- Ar (100)/BaSi2O5 (100) heterojunction: r2SCAN+rVV10 with HSE06 band edges valence band offset Ev(film) − Ev(substrate) -4.80 eV, conduction band offset Ec(film) − Ec(substrate) -1.06 eV